{"formula": "Rh-Cu compound Rh₅Cu", "sg": "P4/mmm", "case": "(101) facet, 7.8-Å-thick slab", "xc": "PET-OMAD-S (machine-learned potential)", "surface energy γ [J/m²]": 2.42}
{"formula": "Ti-Nb-Al compound Ti₂NbAl₃", "sg": "Cmmm", "case": "(010) facet, 11.9-Å-thick slab", "xc": "optB86b-vdW", "remark": "doubtful: it includes the strain energy of another functional's geometry", "surface energy γ [J/m²]": 1.86}
{"formula": "Ir-Ni compound IrNi₅", "sg": "Amm2", "case": "(010) facet, 3.8-Å-thick slab", "xc": "DFT-HSE06", "remark": "doubtful: it includes the strain energy of another functional's geometry", "surface energy γ [J/m²]": 1.96}
{"formula": "rubidium indium iodide (RbIn₄I₅)", "sg": "I4/m", "case": "(110) facet, 7.7-Å-thick slab", "xc": "HISS", "remark": "doubtful: it includes the strain energy of another functional's geometry", "surface energy γ [J/m²]": 0.08}
{"formula": "cesium thallium arsenide (Cs₂TlAs)", "sg": "P2₁/m", "case": "(010) facet, 7.5-Å-thick slab", "xc": "PET-OMat-S (machine-learned potential)", "surface energy γ [J/m²]": 0.16}
{"formula": "Sc-Pt-Al compound Sc₃Pt₂Al", "sg": "Immm", "case": "(100) facet, 7.1-Å-thick slab", "xc": "PET-OMat-S (machine-learned potential)", "surface energy γ [J/m²]": 1.27}
{"formula": "Ba-Ag-Zn compound BaAgZn₂", "sg": "R-3m", "case": "(11-20) facet, 6.7-Å-thick slab", "xc": "optB88-vdW", "remark": "doubtful: it includes the strain energy of another functional's geometry", "surface energy γ [J/m²]": 0.67}
{"formula": "Ba-Pt-Zn compound BaPtZn₃", "sg": "Cmc2₁", "case": "(010) facet, 12.0-Å-thick slab", "xc": "DFT-HSE06", "remark": "doubtful: it includes the strain energy of another functional's geometry", "surface energy γ [J/m²]": 0.52}
{"formula": "barium strontium iron oxide (BaSr₂FeO₅)", "sg": "Immm", "case": "(010) facet, 11.7-Å-thick slab", "xc": "DFT-r2SCAN", "surface energy γ [J/m²]": 1.13}
{"formula": "W-Ru-Pt compound W₅RuPt₄", "sg": "P4/mmm", "case": "(110) facet, 7.7-Å-thick slab", "xc": "PET-OMAD-S (machine-learned potential)", "surface energy γ [J/m²]": 2.97}
{"formula": "Nb2Te", "sg": "C2/m", "case": "(110) surface, 10.2 Å film", "xc": "DFT-PBEsol", "surface energy γ [J/m²]": 1.52}
{"formula": "scandium chromium arsenide (ScCrAs₂)", "sg": "R-3m", "case": "(11-20) facet, 3.8-Å-thick slab", "xc": "SevenNet-l3i5 (machine-learned potential)", "surface energy γ [J/m²]": 0.86}
{"formula": "(110)-oriented PoSn surface", "sg": "F-43m", "case": "10.2-Å-thick slab", "xc": "PET-MAD-S 1.6 (machine-learned potential)", "remark": "doubtful: the cells may differ in a second way, such as a distortion that only some of them made, so their differences needn't come from the stated change", "surface energy γ [J/m²]": 0.12}
{"formula": "(010)-oriented calcium thiosilicate surface", "sg": "Fddd", "case": "11.9-Å-thick slab", "xc": "N12", "remark": "doubtful: it includes the strain energy of another functional's geometry", "surface energy γ [J/m²]": 0.57}
{"formula": "(110)-oriented FLa₂NSe surface", "sg": "C2/m", "case": "11.4-Å-thick slab", "xc": "r²SCAN+SOC", "remark": "doubtful: it includes the strain energy of another functional's geometry", "surface energy γ [J/m²]": 0.90}
{"formula": "MgNbCo2", "sg": "Fm-3m", "case": "(110) surface, 6.3 Å film", "xc": "DFT (LDA)", "remark": "doubtful: it includes the strain energy of another functional's geometry", "surface energy γ [J/m²]": 2.20}